DFT results

When the reaction TiBr4* + Al* → TiBr3* + AlBr* on Al-terminated γ-TiAl(110) precovered with 17.5 Al per nm² (1.37 nm² surface supercell) is calculated with rev-vdW-DF2, the Ti-Br bond length in the transition state (breaking bond) is 3.21 Å, the d_TS(Br-Al), forming bond is 2.45 Å, the absolute value of the transition-state imaginary frequency, frozen slab is 61 cm⁻¹, the transition-state net Bader charge of the adsorbate is -1.24 e and the ΔE_ZPE‡ for the forward reaction is -0.01 eV.